monoclinic InGaB3N5 (Cm, #8) was studied in r2SCAN (remark: doubtful: the result may have an error that comes from the set-up or the analysis), where its average first-shell bond length around the N site equals 1.704 Å.